Task: estimate the HSE06 on r²SCAN geometries result for an In atom (neighbours O at 2.04, 2.15, 2.17, 2.21 and 2.26 Å; nearest metal In at 3.07 Å; 4.82 Å from the defect) at an O vacancy (charge +1; the missing O was bonded to 1 In and 2 Ga; nearest metals Ga at 1.7 Å, In at 1.8 Å, Ga at 2.5 Å, Zn at 3.4 Å and In at 3.4 Å) in a-InGaZnO4 (low density, 5.53 g/cc) (remark: not checked against measurements; a learned potential made the glass; this method's Ga and In couplings were 30 to 70% too small in two measured radicals; the isotropic part lacks core polarization; this form is never the stable one in HSE06).
Answer: A_iso(¹¹⁵In) 119 MHz, smallest-magnitude eigenvalue of the In-115 hyperfine matrix 114 MHz, intermediate-magnitude principal value of the ¹¹⁵In hyperfine tensor 115 MHz and ¹¹⁵In hyperfine coupling tensor principal component (largest in magnitude) 127 MHz